Simulation summary

DFT (r2SCAN) gives monoclinic Ta₂Mn₂Co₃NiSb₄ (space group C2, no. 5) a density of 9.59 g/cm³, an energy above competing phases of 17 meV/atom, a cohesive energy of 4.58 eV/atom and a states at Fermi level of 0.27 per eV per atom.